Formula	Space group	Functional	Maximum local spin moment [μ_B]
CoRhTiGe	R3m, No. 160	PBEsol	1.159